We ran rev-vdW-DF2//r2SCAN+rVV10 on the reaction O-As(OEt)2* + Sb(SiMe3)3 → O-As(OEt)(Sb(SiMe3)2)* + SiMe3(OEt) (ligand swap with a co-reactant; following O-H* + As(OEt)3 → O-As(OEt)2* + EtOH; the grafted As is bonded to one O of the surface) on hydroxylated α-cristobalite SiO2(101) with 4.9 single silanols per nm² (1.63 nm² slab cell) (remark: not checked against measurements) and found that its adsorption energy before reaction (negative if bound) is -0.80 eV, its reaction energy (from the separated reactants to the separated products) is -0.76 eV, its reaction energy (from the separated reactants to the separated products, at the best site found) is -0.86 eV, its reaction energy (from the separated reactants to the adsorbed products, before desorption) is -1.15 eV and its desorption energy of the gaseous product is 0.39 eV. We ran RPBE//r2SCAN+rVV10 on the reaction GaCH3(g) + H* → GaH(CH3)* (insertion in a surface bond) at a surface Ge atom on H-terminated Ge(110) (1.36 nm² slab cell) (remark: not checked against measurements) and found that its adsorption energy before reaction (negative if bound) is 0.10 eV and its reaction energy (from the separated reactants to the product) is -0.80 eV.